Computed values

Calculations on Al10GaZn8KS24 in P1 with derived from HSE06, and from the study of self-trapping (r²SCAN, with the carrier's self-interaction removed), with any spin-orbit correction yield a calculated band gap, with any spin-orbit shift, less the depth of the self-trapped hole's level of 1.94 eV.

Calculations on Na4MgAl2GeO8 in Pc with derived from HSE06, and from the study of self-trapping (r²SCAN, with the carrier's self-interaction removed), with any spin-orbit correction yield a calculated band gap, with any spin-orbit shift, less the depth of the self-trapped hole's level of 2.79 eV.

Calculations on tin dioxide in No. 62 with derived from HSE06, and from the study of self-trapping (r²SCAN, with the carrier's self-interaction removed), with any spin-orbit correction yield a calculated band gap, with any spin-orbit shift, less the depth of the self-trapped hole's level of 1.62 eV.

Calculations on Mg$_{11}$Ga$_{18}$S$_{36}$ in No. 1 with derived from HSE06, and from the study of self-trapping (r²SCAN, with the carrier's self-interaction removed), with any spin-orbit correction yield a calculated band gap, with any spin-orbit shift, less the depth of the self-trapped hole's level of 1.58 eV.

With derived from HSE06, and from the study of self-trapping (r²SCAN, with the carrier's self-interaction removed), with any spin-orbit correction, we obtain for Ba$_4$PbMo$_5$O$_{10}$F$_{20}$ in No. 1 a calculated band gap, with any spin-orbit shift, less the depth of the self-trapped hole's level of 1.58 eV.

Calculations on LiTl$_2$In$_3$F$_{12}$ in No. 14 with derived from HSE06, and from the study of self-trapping (r²SCAN+rVV10, with the carrier's self-interaction removed), with any spin-orbit correction yield a calculated band gap, with any spin-orbit shift, less the depth of the self-trapped hole's level of 2.01 eV.

With derived from HSE06, and from the study of self-trapping (r²SCAN, with the carrier's self-interaction removed), with any spin-orbit correction, we obtain for KSCN in Pbcm a calculated band gap, with any spin-orbit shift, less the depth of the self-trapped hole's level of 4.29 eV.

Calculations on KSbF5 in P1 with derived from HSE06, and from the study of self-trapping (r²SCAN+rVV10, with the carrier's self-interaction removed), with any spin-orbit correction yield a calculated band gap, with any spin-orbit shift, less the depth of the self-trapped hole's level of 1.88 eV.

Calculations on Na$_7$Mg$_8$CdOF$_{23}$ in No. 6 with derived from HSE06, and from the study of self-trapping (r²SCAN+rVV10, with the carrier's self-interaction removed), with any spin-orbit correction yield a calculated band gap, with any spin-orbit shift, less the depth of the self-trapped hole's level of 1.69 eV.

With derived from HSE06, and from the study of self-trapping (r²SCAN, with the carrier's self-interaction removed), with any spin-orbit correction, we obtain for CsCuCl$_2$ in No. 140 a calculated band gap, with any spin-orbit shift, less the depth of the self-trapped hole's level of 2.83 eV.

With derived from HSE06, and from the study of self-trapping (r²SCAN, with the carrier's self-interaction removed), with any spin-orbit correction, we obtain for K$_2$MgS$_2$ in No. 72 a calculated band gap, with any spin-orbit shift, less the depth of the self-trapped hole's level of 2.86 eV.

With derived from HSE06, and from the study of self-trapping (r²SCAN, with the carrier's self-interaction removed), with any spin-orbit correction, we obtain for Rb$_{17}$Na$_6$InAl$_8$F$_{48}$ in No. 160 a calculated band gap, with any spin-orbit shift, less the depth of the self-trapped hole's level of 1.89 eV.